Computed values

Crystal  Symmetry  Theory  Result
trigonal Mg5SeTe4  #156  r²SCAN+rVV10  ⟨V_Bader⟩(Mg) 7.4 Å^3; ⟨V_Bader⟩(Te) 57.9 Å^3; ⟨V_Bader⟩(Se) 49.7 Å^3
Nb2MnFe3  P63/mmc  DFT (r2SCAN)  ⟨V_Bader⟩(Nb) 15.2 Å^3; ⟨V_Bader⟩(Mn) 12.7 Å^3; ⟨V_Bader⟩(Fe) 13.2 Å^3
Ba3Sr2CaS6  C2/m  r²SCAN+rVV10  ⟨V_Bader⟩(Ba) 26.8 Å^3; ⟨V_Bader⟩(Sr) 19.1 Å^3; ⟨V_Bader⟩(Ca) 14.4 Å^3; ⟨V_Bader⟩(S) 35.9 Å^3
rhombohedral Au3CuZn4  #166  DFT (r2SCAN)  ⟨V_Bader⟩(Cu) 13.2 Å^3; ⟨V_Bader⟩(Au) 20.0 Å^3; ⟨V_Bader⟩(Zn) 11.5 Å^3
AgZn15  P-6m2  DFT (r2SCAN)  ⟨V_Bader⟩(Ag) 17.4 Å^3; ⟨V_Bader⟩(Zn) 14.0 Å^3
tetragonal indium sesquiselenide  #141  r²SCAN+rVV10  ⟨V_Bader⟩(In) 18.0 Å^3; ⟨V_Bader⟩(Se) 33.2 Å^3
orthorhombic CoRh5W2  #38  DFT (r2SCAN)  ⟨V_Bader⟩(W) 13.2 Å^3; ⟨V_Bader⟩(Co) 10.8 Å^3; ⟨V_Bader⟩(Rh) 14.5 Å^3
monoclinic Ba2Pd2Zn3  #12  DFT (r2SCAN)  ⟨V_Bader⟩(Ba) 28.6 Å^3; ⟨V_Bader⟩(Pd) 24.3 Å^3; ⟨V_Bader⟩(Zn) 19.9 Å^3
rhombohedral La2Mg2Zn15  #166  DFT (r2SCAN)  ⟨V_Bader⟩(La) 23.0 Å^3; ⟨V_Bader⟩(Mg) 6.2 Å^3; ⟨V_Bader⟩(Zn) 17.5 Å^3
tetragonal Ba2CuPd4Sn3  #115  DFT (r2SCAN)  ⟨V_Bader⟩(Ba) 25.9 Å^3; ⟨V_Bader⟩(Pd) 23.7 Å^3; ⟨V_Bader⟩(Cu) 17.3 Å^3; ⟨V_Bader⟩(Sn) 23.7 Å^3
trigonal AlBa2F11Sn2  #145  DFT (r2SCAN)  ⟨V_Bader⟩(Ba) 25.4 Å^3; ⟨V_Bader⟩(Al) 3.0 Å^3; ⟨V_Bader⟩(Sn) 23.2 Å^3; ⟨V_Bader⟩(F) 15.0 Å^3
tetragonal In12La3Y  #123  DFT (r2SCAN)  ⟨V_Bader⟩(La) 23.7 Å^3; ⟨V_Bader⟩(Y) 17.7 Å^3; ⟨V_Bader⟩(In) 27.9 Å^3
Pd3InO6  Cmmm  DFT (r2SCAN)  ⟨V_Bader⟩(Pd) 13.5 Å^3; ⟨V_Bader⟩(In) 11.8 Å^3; ⟨V_Bader⟩(O) 10.6 Å^3
Gd2Pt4ZnSi3  P-4m2  DFT (r2SCAN)  ⟨V_Bader⟩(Gd) 16.8 Å^3; ⟨V_Bader⟩(Pt) 23.4 Å^3; ⟨V_Bader⟩(Zn) 12.2 Å^3; ⟨V_Bader⟩(Si) 12.1 Å^3
Be3(AsO4)2·2H2O  C2/c  DFT (r2SCAN)  ⟨V_Bader⟩(Be) 1.4 Å^3; ⟨V_Bader⟩(H) 2.0 Å^3; ⟨V_Bader⟩(As) 7.4 Å^3; ⟨V_Bader⟩(O) 16.1 Å^3
tetragonal SbSnTi4  #107  DFT (r2SCAN)  ⟨V_Bader⟩(Ti) 13.5 Å^3; ⟨V_Bader⟩(Sn) 29.9 Å^3; ⟨V_Bader⟩(Sb) 30.5 Å^3
monoclinic Ag2Ba6PdPt  #14  DFT (r2SCAN)  ⟨V_Bader⟩(Ba) 36.5 Å^3; ⟨V_Bader⟩(Pd) 42.5 Å^3; ⟨V_Bader⟩(Pt) 43.2 Å^3; ⟨V_Bader⟩(Ag) 52.6 Å^3
orthorhombic CdCsF6Rh  #74  DFT (r2SCAN)  ⟨V_Bader⟩(Cs) 40.1 Å^3; ⟨V_Bader⟩(Cd) 14.3 Å^3; ⟨V_Bader⟩(Rh) 12.2 Å^3; ⟨V_Bader⟩(F) 15.3 Å^3
monoclinic RhSr3Zn3  #12  DFT (r2SCAN)  ⟨V_Bader⟩(Sr) 22.8 Å^3; ⟨V_Bader⟩(Rh) 29.5 Å^3; ⟨V_Bader⟩(Zn) 30.7 Å^3
hexagonal Ga3Mg3Pd2Rh  #189  DFT (r2SCAN)  ⟨V_Bader⟩(Mg) 5.8 Å^3; ⟨V_Bader⟩(Rh) 22.1 Å^3; ⟨V_Bader⟩(Pd) 25.7 Å^3; ⟨V_Bader⟩(Ga) 17.8 Å^3
monoclinic Ca4PtZn  #15  DFT (r2SCAN)  ⟨V_Bader⟩(Ca) 19.4 Å^3; ⟨V_Bader⟩(Pt) 44.0 Å^3; ⟨V_Bader⟩(Zn) 57.8 Å^3
PtAg6Au  P4/mmm  DFT (r2SCAN)  ⟨V_Bader⟩(Pt) 19.6 Å^3; ⟨V_Bader⟩(Ag) 16.0 Å^3; ⟨V_Bader⟩(Au) 19.7 Å^3
monoclinic AlCl6Rh  #5  r²SCAN+rVV10  ⟨V_Bader⟩(Al) 4.1 Å^3; ⟨V_Bader⟩(Rh) 13.1 Å^3; ⟨V_Bader⟩(Cl) 26.4 Å^3
SrCdInBr5  C2/c  r²SCAN+rVV10  ⟨V_Bader⟩(Sr) 19.6 Å^3; ⟨V_Bader⟩(Cd) 21.3 Å^3; ⟨V_Bader⟩(In) 34.1 Å^3; ⟨V_Bader⟩(Br) 42.5 Å^3
hexagonal OSi3Ti5  #193  DFT (r2SCAN)  ⟨V_Bader⟩(Ti) 10.0 Å^3; ⟨V_Bader⟩(Si) 20.5 Å^3; ⟨V_Bader⟩(O) 10.0 Å^3
triclinic AlBr4Hg2K  #1  r²SCAN+rVV10  ⟨V_Bader⟩(K) 22.6 Å^3; ⟨V_Bader⟩(Hg) 39.2 Å^3; ⟨V_Bader⟩(Al) 5.3 Å^3; ⟨V_Bader⟩(Br) 40.4 Å^3
rhombohedral HfNb2Ta2  #166  DFT (r2SCAN)  ⟨V_Bader⟩(Hf) 16.0 Å^3; ⟨V_Bader⟩(Ta) 20.3 Å^3; ⟨V_Bader⟩(Nb) 18.6 Å^3
Ni3(SeO3)3·H2O  P-1  r²SCAN+U  ⟨V_Bader⟩(Ni) 9.2 Å^3; ⟨V_Bader⟩(H) 1.5 Å^3; ⟨V_Bader⟩(Se) 17.2 Å^3; ⟨V_Bader⟩(O) 13.8 Å^3
tetragonal Ga5Pt  #140  DFT (r2SCAN)  ⟨V_Bader⟩(Pt) 21.6 Å^3; ⟨V_Bader⟩(Ga) 16.2 Å^3
monoclinic AsPd2Sr2  #12  r²SCAN+rVV10  ⟨V_Bader⟩(Sr) 20.3 Å^3; ⟨V_Bader⟩(Pd) 29.6 Å^3; ⟨V_Bader⟩(As) 27.1 Å^3
rhombohedral C2CrV  #166  DFT (r2SCAN)  ⟨V_Bader⟩(V) 7.3 Å^3; ⟨V_Bader⟩(Cr) 7.6 Å^3; ⟨V_Bader⟩(C) 10.3 Å^3
tetragonal B2FeRhRu4Sc2  #127  DFT (r2SCAN)  ⟨V_Bader⟩(Sc) 9.6 Å^3; ⟨V_Bader⟩(Fe) 11.1 Å^3; ⟨V_Bader⟩(Ru) 17.1 Å^3; ⟨V_Bader⟩(Rh) 15.5 Å^3; ⟨V_Bader⟩(B) 7.6 Å^3